DFT results

Calculations on AcOH (R-3m) with HSE06 yield a formation energy of -2.25 eV per atom.
Calculations on ordered Sr0.5Ca0.5IrFeSi2 (C222) with r2SCAN yield a formation energy of -0.60 eV per atom.
With r2SCAN, we obtain for In3Au3AlAs7 (R3m) a formation energy of -0.09 eV per atom.
Calculations on AgCNS (R3m) with rev-vdW-DF2 yield a formation energy of 0.23 eV per atom. In the lab, AgCNS (C2/c) shows a formation enthalpy of 21 kcal/mol.